Formula	Symmetry	Theory	Result
BaAu6Ge3	#146	DFT (r2SCAN)	electric field gradient V_zz at Ba -4.39 ×10²¹ V/m²; η_Q(Ba) 0.00; absolute value of eQV_zz/h at the barium nucleus 25.1 MHz; highest Ba NQR frequency 12.5 MHz
KSn(CO3)(PO4)	#4	DFT (r2SCAN)	electric field gradient V_zz at C 2.71 ×10²¹ V/m²; η_Q(C) 0.68; electric field gradient V_zz at P -0.73 ×10²¹ V/m²; η_Q(P) 0.43
Cu2CdGeTe2Se2	#5	r2SCAN+rVV10	electric field gradient V_zz at Ge -1.52 ×10²¹ V/m²; η_Q(Ge) 0.52; absolute value of eQV_zz/h at the germanium nucleus 7.19 MHz; highest Ge NQR frequency 1.17 MHz; electric field gradient V_zz at Te 43.7 ×10²¹ V/m²; η_Q(Te) 0.28
Hf3AgC	#63	DFT (r2SCAN)	electric field gradient V_zz at Ag 9.85 ×10²¹ V/m²; η_Q(Ag) 0.46; electric field gradient V_zz at C 0.32 ×10²¹ V/m²; η_Q(C) 0.02
bismuth indate	#54	DFT (r2SCAN)	electric field gradient V_zz at Bi -34.6 ×10²¹ V/m²; η_Q(Bi) 0.32; absolute value of eQV_zz/h at the bismuth nucleus 353 MHz; highest Bi NQR frequency 58.3 MHz; electric field gradient V_zz at In -4.98 ×10²¹ V/m²; η_Q(In) 0.34
Ti4CP2	#55	DFT (r2SCAN)	electric field gradient V_zz at C -1.50 ×10²¹ V/m²; η_Q(C) 0.29; electric field gradient V_zz at P 2.36 ×10²¹ V/m²; η_Q(P) 0.10
NiPd3As2	#72	DFT (r2SCAN)	electric field gradient V_zz at Ni -1.46 ×10²¹ V/m²; η_Q(Ni) 0.87; absolute value of eQV_zz/h at the nickel nucleus 5.71 MHz; highest Ni NQR frequency 3.19 MHz; electric field gradient V_zz at As -7.49 ×10²¹ V/m²; η_Q(As) 0.01
ScRh2Sn	#139	DFT (r2SCAN)	electric field gradient V_zz at Sn -1.14 ×10²¹ V/m²; η_Q(Sn) 0.00